Formula & System & Theory & Remark & ICOHP_avg(N–Al) for introduced N bound to 4 Al (the highest of them more than 0.6 Å above that N) [eV] & Average order of the N–Al bonds as given by ICOBI for introduced nitrogen (coordinated by 4 Al, at least one exceeding its height by more than 0.6 Å) \\
\hline
clean Al(110) surface after uptake of 6.7 N atoms/nm² & A = 0.90 nm² per surface cell & r²SCAN+rVV10 & a rebuilt layer, which a real surface needn't reach; from a provisional projection & -5.22 & 0.57 \\